First-principles data

MgNbCo2(110) surface (P4/mmm), slab thickness = 6.4 Å
functional: HSE06
calculated bandgap: 0.00 eV

ordered Cd0.5Hg0.5Se0.5Te0.5 (P3m1), neutral Cu_i center, 48-atom supercell, referenced to the pure elements
functional: r2SCAN+D3(BJ)
remark: doubtful
E_f: 1.10 eV

NaSrAs (F-43m), neutral Li_i center, 24-atom supercell, referenced to the pure elements
functional: BEEF-vdW
E_f: 1.01 eV

SnAsTe3 (R3m), atomically thin sheet, layer count 3
functional: rVV10
electron work function: 5.12 eV

Ti8Pd2CoCu (C2/m)
functional: MACE-MPA-0 (machine-learned potential)
bulk modulus B_0: 149 GPa

ordered SrPd2P0.5Sb1.5 (P-4m2), Bi_Sb center (4-fold site), 1/12 substitution
functional: r2SCAN+SOC
remark: doubtful: it includes the strain energy of another functional's geometry
substitution energy: 0.68 eV

WNi2, (110) thin film, film thickness ~11 Å, {111}-oriented with respect to the parent cubic axes, Fe in place of the outermost Ni
functional: r2SCAN
remark: doubtful
electron work function: 5.36 eV

Sr2ScTaO6 (C2/m)
functional: HSE06
unit-cell edge length a: 9.841 Å
b: 5.696 Å
lattice parameter c: 5.719 Å

ZrTi6Sn2Si2 (R3m)
functional: PET-OMAD-S (machine-learned potential)
E_form: -0.56 eV per atom

PtNi2Cu5 (I4/mmm)
functional: PBEsol
atomic volume: 11.6 Å³ per atom

Rb2ThCl2I4 (C2/m), neutral Rb vacancy, 36-atom cell, from the pure elements
functional: HSE06
remark: doubtful: it includes the strain energy of another functional's geometry
E_f: 4.80 eV

NbPtPd4 (Cmmm), neutral Vac_Pt center, 36-atom host supercell
functional: mBEEF
electronic DOS in a window of about ±0.4 eV centered on the Fermi energy: 0.644 states/eV per atom